First-principles data

- Al₄PdPt₅Sr₂ (Cmmm): rev-vdW-DF2+SOC computed E_g 0.00 eV
- FeO₆Pb₂Ta (P4/mmm): PBEsol (remark: not the ground state) reflectance at 589 nm 23.98 %, real refractive index (589 nm) 2.882, 589 nm extinction coefficient 0.307, real refractive index (193 nm) 2.013, 193 nm extinction coefficient 1.982
- Sc3Pt2In (P4/mmm): PBEsol (remark: doubtful: the k-mesh, or the interpolation on it, may be too coarse) bulk modulus K 92 GPa
- As₄S₃Se₂ (C2/c), -2.4% uniaxial strain along [100]: r2SCAN+D3(BJ) 50th-percentile optical transition energy 3.975 eV, E(ε) − E(0) 3.096 meV per atom, σ (uniaxial, tension positive) -1.611 GPa
- MgCdSe2 (P4/mmm): r2SCAN enthalpy of formation -1.04 eV atom⁻¹
- Fe₂Ge₈IrNi (Immm): r2SCAN volume per atom 17.6 Å3/atom
- MgNi₃ (I4/mmm): TM magnetization M 0.33 μB per atom
- Cd₂Se₇Zn₅ (R3m): HSE06 computed lowest direct bandgap 1.864 eV